Computed values

HBr-adsorbed GaAs(110) (surface density 0.7 HBr nm⁻², no preadsorbed species), removal of one surface atom as GaBr(g), 1.35 nm² slab cell | rev-vdW-DF2//r²SCAN+rVV10 (remark: not checked against measurements; an upper bound) | removal energy at the easiest site found, with any ligands taken from the surface 2.10 eV